Simulation summary

According to PET-OMat-S (machine-learned potential), a sheet of Pt3Te2 (-1% biaxial strain in its plane) has a total energy per atom referenced to zero strain of 3.062 meV/atom and an avg. in-plane σ2D (tension > 0) of -1.948 N/m.

At the DFT (PBEsol) level, ordered AlP₀.₂₅Sb₀.₇₅ (space group Pmm2, orthorhombic) (+2% equibiaxial strain in (001), other strain components zero) (remark: without LO-TO splitting) shows a highest Γ-point phonon frequency of 374 cm⁻¹.

According to DFT (PBE), ScIn₂AlO₆ (space group Cm, monoclinic) (under uniaxial strain of +0.5% in the [100] direction) has a total energy per atom referenced to zero strain of 0.063 meV/atom and a uniaxial stress (tension positive) of 0.483 GPa.

At the revPBE level, a sheet of YCI shows a WF of 4.23 eV.